ScHTeSe (Cmc21) by r2SCAN0 -> calculated minimum vertical band gap 2.414 eV